DFT results

Task: estimate the PET-OMAD-S (machine-learned potential) result for cubic Sc2RuCo (space group #225).
Answer: longitudinal acoustic velocity (polycrystalline average) 5.601 km s⁻¹, transverse elastic wave velocity in the polycrystal 2.986 km s⁻¹ and θD from elastic constants 401.1 K